Computed values

* reaction Ni(Cp)* → Ni(cyclo[CCHCHCHCH])* + H* on Al/Ni-terminated NiAl(110): rev-vdW-DF2 (remark: this method missed its lab check) activation barrier from the adsorbed reactant 1.90 eV
* the reaction cyclo[C(CH(CH3)2)CH2CH2C(CH3)CHCH]* → cyclo[C(CH(CH3)2)CHCH2C(CH3)CHCH]* + H* on Ru(0001): r2SCAN+rVV10//rev-vdW-DF2 (remark: the same calculation in rev-vdW-DF2 missed its lab check) activation barrier from the adsorbed reactant 0.39 eV, energy of the transition state relative to the gas-phase reactant -2.58 eV
* surface decomposition of SiH<sub>3</sub>F* to SiH<sub>3</sub>* + F* on the Si termination of tetragonal-phase WSi<sub>2</sub>(112): optB88-vdW//rev-vdW-DF2 (remark: the same calculation in rev-vdW-DF2 missed its lab check) activation barrier from the adsorbed reactant 0.64 eV, energy of the transition state relative to the gas-phase reactant 0.32 eV
* splitting of Al(CH<sub>3</sub>)I* into AlI* + CH<sub>3</sub>* on the mixed aluminum/scandium-terminated Al<sub>3</sub>Sc(111) surface: optB88-vdW//rev-vdW-DF2 (remark: the same calculation in rev-vdW-DF2 missed its lab check) activation barrier from the adsorbed reactant 1.20 eV
* loss of one H atom from adsorbed CH<sub>2</sub>CHC to the surface, forming CHCHC* and H*, on Al-terminated RuAl(100): RPBE//rev-vdW-DF2 activation barrier from the adsorbed reactant 1.34 eV
* surface reaction SiH<sub>3</sub>N(CH<sub>3</sub>)<sub>2</sub>_ads → N(CH<sub>3</sub>)<sub>2</sub>_ads + SiH<sub>3</sub>_ads over Mo(110): optB88-vdW//rev-vdW-DF2 (remark: the same calculation in rev-vdW-DF2 missed its lab check; it probably has a faster way to split) activation barrier from the adsorbed reactant 0.51 eV, energy of the transition state relative to the gas-phase reactant -2.36 eV
* dissociation of adsorbed Al(N(CH<sub>3</sub>)<sub>3</sub>) into Al* and N(CH<sub>3</sub>)<sub>3</sub>* on Ni(111): optB88-vdW//rev-vdW-DF2 (remark: the same calculation in rev-vdW-DF2 missed its lab check) activation barrier from the adsorbed reactant 0.91 eV
* the reaction Ti(CH3)Cp2* → Ti(CH3)(Cp)* + (Cp)* on Si-terminated C54-TiSi2(111): rev-vdW-DF2 (remark: this method missed its lab check; a much lower path may exist; DFT didn't follow the whole path) activation barrier from the adsorbed reactant 1.42 eV
* breakdown of RhCl(PF₃)₂ already adsorbed on rhodium (111) into RhCl(PF₃)* and PF₃*: optB88-vdW//rev-vdW-DF2 (remark: the same calculation in rev-vdW-DF2 missed its lab check; it probably has a faster way to split) activation barrier from the adsorbed reactant 0.13 eV, energy of the transition state relative to the gas-phase reactant -3.27 eV
* decomposition C<sub>2</sub>H<sub>5</sub>* → CH<sub>3</sub>CH* + H* over MnP-structured RhSi (011), Si termination, axes b < a < c: RPBE//rev-vdW-DF2 activation barrier from the adsorbed reactant 1.36 eV
* elementary step Al(CH<sub>3</sub>CH(CH<sub>2</sub>)CH<sub>3</sub>)I* → AlI* + CH<sub>3</sub>CH(CH<sub>2</sub>)CH<sub>3</sub>* over γ-TiAl(110) with Al termination: r2SCAN+rVV10//rev-vdW-DF2 (remark: the same calculation in rev-vdW-DF2 missed its lab check; the slab's lower magnetic state isn't used) activation barrier from the adsorbed reactant 0.46 eV
* bond-breaking step that turns adsorbed AlClI into adsorbed AlCl plus iodine adatom on Al/Ir-terminated IrAl(110): r2SCAN+rVV10//rev-vdW-DF2 (remark: the same calculation in rev-vdW-DF2 missed its lab check; DFT didn't follow the whole path) activation barrier from the adsorbed reactant 0.10 eV
* dissociation of adsorbed cyclo[C(CH<sub>3</sub>)(SiCl<sub>2</sub>)CHCHCHCH] into adsorbed MeCp and SiCl<sub>2</sub> on the Si-terminated (011) surface of PtSi (lattice parameters b < a < c): optB88-vdW//rev-vdW-DF2 (remark: the same calculation in rev-vdW-DF2 missed its lab check; a much lower path may exist) activation barrier from the adsorbed reactant 1.44 eV
* dissociation of adsorbed SiI<sub>2</sub> into adsorbed SiI and I on Ni/Si-terminated NiSi(010) (b < a < c setting): optB88-vdW//rev-vdW-DF2 (remark: the same calculation in rev-vdW-DF2 missed its lab check) activation barrier from the adsorbed reactant 0.22 eV, energy of the transition state relative to the gas-phase reactant -2.82 eV
* bond-breaking step that turns adsorbed Ti(NH<sub>2</sub>)Cl into adsorbed Ti(NH)Cl plus hydrogen adatom on N/Ti-terminated TiN(100): optB88-vdW//rev-vdW-DF2 (remark: the same calculation in rev-vdW-DF2 missed its lab check; the barrier may be too low, as DFT didn't follow the whole path) activation barrier from the adsorbed reactant 0.83 eV
* the reaction SiCl(CH3)3* → Si(CH3)3* + Cl* on Cu(111): rev-vdW-DF2 (remark: this method missed its lab check) activation barrier from the adsorbed reactant 1.00 eV, energy of the transition state relative to the gas-phase reactant 0.56 eV
* the reaction CH2OH* → CH2* + OH* on Al-terminated Al3Ti(110): RPBE//rev-vdW-DF2 activation barrier from the adsorbed reactant 0.77 eV
* the reaction CHOH* → CH* + OH* on Si/Ti-terminated Ti5Si3(0001): rev-vdW-DF2 (remark: this method missed its lab check; the program warned about an electronic state) activation barrier from the adsorbed reactant 0.13 eV
* dissociation of SiH<sub>2</sub>Br* into SiH<sub>2</sub>* and Br* on Si-terminated hexagonal MoSi<sub>2</sub>(10-11): rev-vdW-DF2 (remark: this method missed its lab check) activation barrier from the adsorbed reactant 0.03 eV
* the reaction Al(CH3)I2* → AlI2* + CH3* on Al-terminated Al3Ta(110): r2SCAN+rVV10//rev-vdW-DF2 (remark: the same calculation in rev-vdW-DF2 missed its lab check; the saddle has no imaginary mode on a rigid slab) activation barrier from the adsorbed reactant 0.67 eV, energy of the transition state relative to the gas-phase reactant -1.64 eV
* surface reaction CHCN_ads → CH_ads + CN_ads over Co(0001): r2SCAN+rVV10//rev-vdW-DF2 (remark: the same calculation in rev-vdW-DF2 missed its lab check) activation barrier from the adsorbed reactant 0.80 eV
* CHNH<sub>2</sub>* dissociation into CNH<sub>2</sub>* + H* on ScSi(010) (Sc/Si termination, c < a < b setting): rev-vdW-DF2 (remark: this method missed its lab check; the program warned about an electronic state) activation barrier from the adsorbed reactant 0.91 eV
* the reaction CH3C(CH2)N* → CH2C(CH2)N* + H* on Si-terminated TaSi2(10-12): optB88-vdW//rev-vdW-DF2 (remark: the same calculation in rev-vdW-DF2 missed its lab check; the surface itself rearranges) activation barrier from the adsorbed reactant 1.31 eV
* reaction Mo((CH3)3CN)(NH3)* → Mo((CH3)3CN)(NH2)* + H* on Mo/N-terminated β-Mo2N(001): optB88-vdW//rev-vdW-DF2 (remark: the same calculation in rev-vdW-DF2 missed its lab check; the program warned about an electronic state) activation barrier from the adsorbed reactant 0.33 eV
* the reaction CH3C(O)CHC(CH2)O* → CH3CCHC(CH2)O* + O* on Co/Si-terminated CoSi(100): optB88-vdW//rev-vdW-DF2 (remark: the same calculation in rev-vdW-DF2 missed its lab check) activation barrier from the adsorbed reactant 1.38 eV
* isomerization of the cyclic adsorbate cyclo[CCCHCHCHCH]* to ring-opened CCHCHCHCHC* on Ir(111): rev-vdW-DF2 (remark: this method missed its lab check) activation barrier from the adsorbed reactant 1.00 eV
* reaction Ta((CH3)3CN)(N(CH3)2)(NH2)* → Ta((CH3)3CN)(N(CH3)2)(NH)* + H* on N-terminated ε-TaN(10-11): r2SCAN+rVV10//rev-vdW-DF2 (remark: the same calculation in rev-vdW-DF2 missed its lab check) activation barrier from the adsorbed reactant 0.97 eV
* the reaction CH3NCN* → CH3N* + CN* on Si-terminated CoSi2(111): optB88-vdW//rev-vdW-DF2 (remark: the same calculation in rev-vdW-DF2 missed its lab check) activation barrier from the adsorbed reactant 0.81 eV
* loss of one I atom from adsorbed NbI<sub>3</sub> to the surface, forming NbI<sub>2</sub>* and I*, on Si-terminated NbSi<sub>2</sub>(10-12): rev-vdW-DF2 (remark: this method missed its lab check; the surface itself rearranges) activation barrier from the adsorbed reactant 0.22 eV
* the reaction CHCHCHCHC* → CHCCHCHC* + H* on W(110): rev-vdW-DF2 (remark: this method missed its lab check) activation barrier from the adsorbed reactant 0.30 eV
* reaction Al(N(CH3)2)(iPr-amd)* → Al(iPr-amd)* + N(CH3)2* on Al/Co-terminated CoAl(110), iPr-amd: N,N'-diisopropylacetamidinate: r2SCAN+rVV10//rev-vdW-DF2 (remark: the same calculation in rev-vdW-DF2 missed its lab check; the slab's lower magnetic state isn't used) activation barrier from the adsorbed reactant 0.60 eV
* CH<sub>3</sub>CH(CH<sub>3</sub>)NCHCNC(CH<sub>2</sub>)CH<sub>3</sub>* → CH<sub>3</sub>CH(CH<sub>3</sub>)NCHC* + CH<sub>3</sub>C(CH<sub>2</sub>)N* on Si-terminated NiSi<sub>2</sub>(111): rev-vdW-DF2 (remark: this method missed its lab check) activation barrier from the adsorbed reactant 1.01 eV